Computed values

Fm-3m TaC(100) on Cmc21 Rb2S3(110)
functional: r²SCAN+rVV10
shortest interatomic distance across the interface: 2.65 angstrom
interface dipole (ID): 1.23 eV